rock-salt HfC; DFT-PBEsol; density ρ 12.94 g/cm3; energy relative to competing phases -69 meV per atom; total DOS at the Fermi energy 0.14 per eV per atom [measured: density 12.3 g/cm³ (cubic, 293 K)]